Computed values

La4IrIn6Ga6 (Im-3m) | DFT (r2SCAN) | G: 46 GPa | Young's modulus E: 113 GPa
BeZnGa2As2Te2 (P2221) | DFT (r2SCAN) | ε_static (point-charge screening): 11.8
Nb2 O7 Sn2 (No. 15) | r2SCAN+rVV10 | average volume per atom: 13.7 Å3/atom
Ge1 Te3 Y4 (No. 65) | DFT (r2SCAN) | average volume per atom: 28.6 Å3/atom
B6 Fe1 V1 (No. 59) | DFT (r2SCAN) | bulk modulus: 275 GPa
Fe1 Ga1 O3 (No. 12) | r2SCAN+U | average surface energy of the equilibrium crystal shape: 0.92 J/m2 | percentage of total facet area from the dominant form in the equilibrium morphology: 42 % | particle flatness (Wulff model): 1.5 | elongation of the equilibrium morphology: 1.28 | ECS sphericity: 0.83 | formation energy of a 5 nm nanoparticle: -1.830 eV/atom
Ba1 O6 Ta2 (No. 162), hydrogen interstitial | the study of a defect (r2SCAN, against HSE06's band edges) | defect formation energy (DFE) with EF at the center of the band gap, under defect-favoring growth conditions: 0.63 eV
ScNi4As2 (P42/mnm), (221) surface, no spin | DFT (r2SCAN) | surface energy σ: 1.50 J/m2